HSE06 hybrid DFT gives In6GaB3P4As6 [C2] a theoretical band gap of 0.67 eV.